First-principles data

ordered Ga$_{0.25}$Al$_{0.75}$As$_{0.25}$Sb$_{0.75}$ in R3m, -3% uniaxial strain parallel to [1$\bar{1}$00] by PET-OMat-S+D3(BJ) (machine-learned potential) => E$_{strain}$ 6.171 meV/atom, uniaxial stress (+ tensile, − compressive) -2.377 GPa